1. CaCu2Se2SiTe2 [C2]: HSE06 mean distance from the Ca site to its 12 nearest neighbours 3.581 Å